Q: What does CCSD(T)//ωB97X-D3(BJ) give for the gas-phase dissociative ionization e⁻ + TiCl3(NMe2) → TiCl2(NMe2) + Cl⁺ + 2 e⁻ (remark: not checked against measurements; some of this molecule's thresholds have a large triples correction)?
A: The thermochemical threshold energy at 0 K is 17.18 eV.

Q: What does ωB97M-V//ωB97X-D3(BJ) give for the gas-phase ion-pair formation e⁻ + SbCl2(NHtBu) → SbCl(NHtBu)⁺ + Cl⁻ + e⁻ (remark: not checked against measurements)?
A: The thermochemical threshold energy at 0 K is 6.72 eV.